First-principles data

Within PBEsol, Fe3Pt2Pd3Cu4 (space group P2/m) (remark: not the ground state) is found to have a mean distance from the Cu site to its 12 nearest neighbours of 2.639 Å.